HSE06 predicts that TiSnMoO7 (space group P21/m) has a theoretical band gap of 3.2 eV.
r2SCAN+U gives cubic PbV2O7 (space group No. 205) a net spin moment of 0.0 μ_B/atom.
r2SCAN+rVV10 gives an orthorhombic thallium(I) orthovanadate(101) slab (space group No. 44) an E_surf of 0.5 J/m^2.
r²SCAN gives tetragonal KSm3Cu8Si8 (space group No. 123) (remark: 4f moments left out) a net spin moment of 0.0 μ_B/atom.